[r2SCAN] Ca2InS4 (P-1): S–S nearest-neighbor distance = 2.12 Å, NN In–S separation = 2.42 Å, NN Ca–S separation = 2.73 Å
[r2SCAN] tetragonal Sn2Cu2Y (P4/nmm): NN Cu–Sn separation = 2.48 Å, NN Y–Sn separation = 3.27 Å